Simulation summary

Formula  Symmetry  Case  Theory  Result
(110) ZnAlCrS4 surface  Imma, #74  half a plane of Zn termination above 2 S  r2SCAN meta-GGA  shift of the outer Zn atoms toward the vacuum, relative to the slab midplane -1.36 Å
TaMnRuRh  F-43m  (100) surface, ending in half a plane of RuRh over TaMn  r2SCAN meta-GGA  shift of the outer Ru atoms toward the vacuum, relative to the slab midplane -0.23 Å; shift of the outer Rh atoms toward the vacuum, relative to the slab midplane -0.21 Å